| Crystal | Symmetry | Theory | Result |
|---|---|---|---|
| tetragonal Ti-Fe-Zn compound TiFe<sub>2</sub>Zn | P4/mmm | r²SCAN | mean atoms-in-molecules (AIM) charge on Ti 1.26 e; mean atoms-in-molecules (AIM) charge on Fe -0.42 e; mean atoms-in-molecules (AIM) charge on Zn -0.42 e |
| triclinic NaCu<sub>2</sub>ZrCl<sub>8</sub> (sodium copper zirconium chloride) | P-1 | r²SCAN+rVV10 shifted to the HSE06 gap | theoretical absorption onset energy minus bandgap 0.08 eV; E<sub>onset</sub> (direct absorption, α = 10/μm) 1.08 eV; α<sub>dir</sub>(589 nm) 0.38 per μm; ideal solar cell efficiency for a 0.5 μm thick absorber with direct absorption only 20.5 % |
| cubic CuCr<sub>4</sub>TiSe<sub>8</sub> (copper chromium titanium selenide) | F-43m | r²SCAN | avg. Bader vol. (Cu) 15.8 Å^3; avg. Bader vol. (Cr) 10.9 Å^3; avg. Bader vol. (Ti) 12.5 Å^3; avg. Bader vol. (Se) 27.8 Å^3 |
| Mn4PaSnS8 | R3m | r²SCAN | saturation magnetization 0.35 T; spin polarization ratio at the Fermi level -32 % |